YSc2Pd4Zn [R-3m], (11-20) surface, 11.4 Å film / r²SCAN+SOC / work function Φ 3.60 eV